At the r²SCAN level, PrSn$_2$ (Cmmm) (remark: 4f moments left out) shows a total magnetic moment per atom of 0.00 μB per atom.
At the r2SCAN+rVV10 level, InSiAs (Imm2) shows a total magnetic moment per atom of 0.00 μB per atom.
At the r²SCAN level, BaNpO$_3$ (Pm$\bar{3}$m) (remark: the magnetic order is undecided) shows a total magnetic moment per atom of 0.00 μB per atom.
At the GGA-PBEsol level, Ti$_2$InN (P6$_3$/mmc) shows a total magnetic moment per atom of 0.00 μB per atom.
At the r²SCAN level, In$_8$Al(AsF$_6$)$_7$F$_6$ (R$\bar{3}$) shows a total magnetic moment per atom of 0.00 μB per atom.
At the B3LYP level, In$_8$RuSi$_7$O$_{28}$ (Cm) shows a total magnetic moment per atom of 0.00 μB per atom.
At the r²SCAN level, Pt$_5$Cd (P4/mmm) (remark: the magnetic order is undecided) shows a total magnetic moment per atom of 0.00 μB per atom.
At the r2SCAN+rVV10 level, LiNbO3-type PbZnO$_3$ shows a total magnetic moment per atom of 0.00 μB per atom.
At the r²SCAN level, Ti3SnO8 (P2) shows a total magnetic moment per atom of 0.00 μB per atom.
According to r2SCAN+rVV10, AgTeO$_3$ (P2$_1$/m) has a total magnetic moment per atom of 0.00 μB per atom.
At the r2SCAN+rVV10 level, Na$_{15}$Ba$_{12}$MoAs$_{16}$ (Cm) (remark: the magnetic order is undecided) shows a total magnetic moment per atom of 0.05 μB per atom.
At the HSE06+D3 level, DyWO$_4$ (P2/c) (remark: 4f moments left out) shows a total magnetic moment per atom of 0.00 μB per atom.